We ran HSE06 on r²SCAN geometries on a Zn atom (neighbours O at 1.87, 1.91, 1.94 and 2.09 Å; nearest metal Zn at 3.07 Å; 3.91 Å from the defect) at interstitial H (charge 0; as H on metal; nearest metals Zn at 1.7 Å, Ga at 2.4 Å, In at 2.7 Å, Zn at 2.8 Å and Ga at 2.9 Å) in amorphous InGaZnO4 (remark: a learned potential made the glass; the structure isn't a minimum in HSE06; this form is never the stable one in HSE06) and found that its s-orbital spin population in the atom's PAW sphere is -0.001 electrons, its p component of the local spin magnetization in the PAW sphere is 0.003 electrons and its d spin density integrated over the atom's PAW sphere is 0.005 electrons.